DFT results

CsGeO6I (P312), neutral F interstitial, 27-atom cell | r2SCAN | net spin moment of the cell 1 μB | largest spin moment on one atom 0.601 μB
Sc3Al3N2O6 (C2/m), Mn substituting for Sc (4-fold site), 1 in 6 | r2SCAN | net spin moment of the cell 4 μB | largest spin moment on one atom 3.427 μB
Ti3GeO8 (P-4m2, No. 115), neutral germanium monovacancy, 48 atoms/cell | r2SCAN+D3(BJ) | net spin moment of the cell 4 μB | largest spin moment on one atom 0.778 μB
hexagonal LiO (P63/mmc, No. 194), magnesium atom occupying a lithium lattice site (site 2 of 2), 1/16 substitution | LDA | net spin moment of the cell 1 μB | largest spin moment on one atom 0.133 μB
AgBaI3 (C2/m, No. 12), neutral iodine monovacancy (next to 2 Ag), 30 atoms/cell | PBEsol (remark: doubtful: the moment doesn't fit the electron count, so bands are partly filled on this k-mesh) | net spin moment of the cell 0.557 μB | largest spin moment on one atom 0.053 μB
In3AlN4 (Pm), neutral In vacancy (site 6 of 6), 32-atom cell | LDA | net spin moment of the cell 3 μB | largest spin moment on one atom 0.756 μB
In8P3As2Sb3 (Cm, No. 8), neutral indium monovacancy (site 8 of 8), 48 atoms/cell | PBEsol (remark: doubtful) | net spin moment of the cell 0.179 μB | largest spin moment on one atom 0.029 μB
NbTlBa2O6 (R-3, No. 148), rubidium atom occupying a barium lattice site, 1/8 substitution | PBEsol (remark: doubtful) | net spin moment of the cell 0.997 μB
TaLiF6 (R-3, No. 148), lead atom occupying a lithium lattice site, 1/4 substitution | r2SCAN | net spin moment of the cell 1 μB | largest spin moment on one atom 0.268 μB
FeB2O4 (C2/c, No. 15), aluminum atom occupying an iron lattice site, 1/4 substitution | r2SCAN+rVV10 (remark: not the ground state) | net spin moment of the cell 11 μB | largest spin moment on one atom 3.394 μB
MnLi2SiO4 (Pmn21, No. 31), neutral oxygen monovacancy (site 1 of 3), 32 atoms/cell | PBEsol | net spin moment of the cell 20 μB | largest spin moment on one atom 4.064 μB
NaHCN2 (Pbcm, No. 57), neutral nitrogen monovacancy (3-fold site), 40 atoms/cell | SCAN+rVV10 | net spin moment of the cell 0.998 μB | largest spin moment on one atom 0.285 μB
K2Ag2TiSe4 (C222), Ca substituting for K, 1 in 8 | r2SCAN | net spin moment of the cell 1 μB | largest spin moment on one atom 0.383 μB
MgZn6S7 (R3m), N substituting for S (site 7 of 7), 1 in 21 | MS-PBEl (remark: doubtful: the moment doesn't fit the electron count, so bands are partly filled on this k-mesh) | net spin moment of the cell 0.652 μB | largest spin moment on one atom 0.222 μB
Cr3Ag3Rb6Se2Cl16 (P1, No. 1), two solute atoms near each other | PBEsol | net spin moment of the cell 9 μB | largest spin moment on one atom 2.773 μB | interaction energy of the pair (negative for attraction) -1.142 eV
alpha-V2Cu3O8, tantalum atom occupying a vanadium lattice site, 1/4 substitution | r2SCAN+rVV10 | net spin moment of the cell 6 μB | largest spin moment on one atom 0.700 μB